## Mg2RuH6 in #225
r2SCAN results
volume per atom: 8.0 A^3/atom